Calculations on an In atom (with a share of the trapped electrons; neighbours O at 2.14, 2.19 and 2.25 Å; nearest metal In at 2.97 Å; 1.51 Å from the defect) at an O vacancy (charge 0; the missing O was bonded to 3 In and 1 Ga; nearest metals In at 1.5 Å, In at 2.1 Å, Ga at 2.5 Å, In at 2.8 Å and Ga at 3.5 Å) in amorphous InGaZnO4 with r2SCAN ΔSCF (remark: not checked against measurements; a learned potential made the glass) yield an indium 3d core-level binding energy minus its mean value in the film without defects of -0.52 eV.
Calculations on bixbyite In2O3 [Ia-3] (atom: In with 6 O at 2.18 Å) with r2SCAN ΔSCF (remark: such values missed their lab check) yield an In 3d XPS chemical shift vs. the mean of all indium sites in the defect-free crystal of -0.04 eV.